First-principles data

According to DFT-r2SCAN, Ir$_3$PtSb$_4$ in P6$_3$/mmc, #194 has a shear elastic modulus of 56 GPa and a modulus of elasticity of 152 GPa.
At the r²SCAN+rVV10 level, the FeB-type LaSi (010) surface shows a work function φ of 2.92 eV.
According to DFT-r2SCAN, the (110) surface of K2SrBr4 in Pbam has a surface energy γ of 0.20 J/m2.
At the DFT-r2SCAN level, YFe$_4$P$_{12}$ in Im-3, #204 shows a shear elastic modulus of 127 GPa and a modulus of elasticity of 303 GPa.
According to DFT-r2SCAN, GaIr(BO$_3$)$_2$ in R-3, #148 has a density ρ of 7.06 g/cc, an energy relative to competing phases of 62 meV per atom and an atomisation energy per atom of 5.86 eV per atom.
At the the study of adsorption in HSE06 (starting from r²SCAN's structures) level, the NaBiSiO$_5$ (110) surface in P-1, #2 shows a hydrogen adsorption energy calculated with the HSE06 hybrid functional of -2.89 eV.
At the r²SCAN+D4 level, GeTe$_2$ in P4$_2$/nmc, #137 (spin polarization neglected) shows an enthalpy of formation of 0.00 eV per atom.
At the DFT-r2SCAN level, Ta$_2$Pd$_2$C in P-3m1, #164 shows a compression modulus of 204 GPa.
According to HSEsol, LiZnGa3As4 in P-42m has a V/N of 20.5 A^3/atom.
According to G0W0 from r²SCAN, Ca$_2$BiI in R-3m, #166 (start: r²SCAN) has a smallest direct energy gap from single-shot GW with r²SCAN orbitals and eigenvalues of 1.98 eV and a lowest direct bandgap relative to the fundamental bandgap (one-shot GW from r2SCAN) of 0.00 eV.
At the DFT-r2SCAN level, MgSc$_4$Al$_6$O$_{16}$ in C2/m, #12 shows a compression modulus of 156 GPa.
At the r²SCAN+rVV10 level, RbLiO in Cmce shows a net magnetization of 0.00 μ_B/atom.
According to r²SCAN+rVV10, Ge$_4$Se$_3$S in Pm, #6 has a density ρ of 5.04 g/cc, an energy relative to competing phases of 31 meV per atom and an atomisation energy per atom of 3.65 eV per atom.
According to DFT-r2SCAN, the VSiAs (001) surface in P4/nmm, #129 has a surface energy γ of 1.03 J/m2.
At the r²SCAN+D4 level, GeW$_8$Se$_7$S$_8$ in P3m1, #156 shows a density ρ of 8.37 g/cc and an energy relative to competing phases of 108 meV per atom.
At the DFT-r2SCAN level, the (111) PrRu2B2 surface in Fddd, no. 70 shows a surface energy γ of 1.72 J/m2.
At the r²SCAN+D4 level, Li$_3$SbTe$_3$ in P2$_1$3, #198 shows a V/N of 26.7 A^3/atom.
According to DFT-HSE06, Sr$_2$CO$_4$ in Pnma, #62 has a calculated energy gap of 7.16 eV.
At the r²SCAN+rVV10 level, K2In2Te3 in Fmm2 shows a density ρ of 4.66 g/cc and an atomisation energy per atom of 2.80 eV per atom.
According to r²SCAN+rVV10, Zn$_{15}$SnTe$_{16}$ in I-43m, #217 has an enthalpy of formation of -0.47 eV per atom.
According to an optimally tuned hybrid (PBE-based), CaPbCdF$_6$ in P3m1, #156 has a short-range HFX fraction α$_{SR}$ (tuned) of 37.3 % and a position variance ⟨r²⟩ − ⟨r⟩² of the tuning Wannier function of 1.46 Å².
According to r²SCAN+rVV10, the Li$_2$P$_2$Se$_6$ (001) surface in C2/m, #12 has an ionization potential (IP) of 6.05 eV.
At the DFT-r2SCAN level, Rb3Bi2(PO4)3 in Ia-3d shows a calculated energy gap of 2.85 eV.
At the DFT-HSE06 level, Na$_2$CuSb in Cmcm, #63 shows a calculated minimum vertical gap between the valence and conduction bands of 1.26 eV.